First-principles data

| Compound | Space group | Functional | Remark | Maximum on-site magnetic moment [Bohr magnetons] | Magnetic polarization J [T] | Magnetic energy difference ΔE = E_other − E_FM (lowest-energy other order) [meV per magnetic atom] |
|---|---|---|---|---|---|---|
| TaNiSr2O6 | C2/c | r²SCAN+U | the magnetic order is undecided | 1.10 | 0.00 | -1 |
| Tl3NiCl5 | Cmcm | r²SCAN+U | - | 1.65 | 0.00 | -7.2 |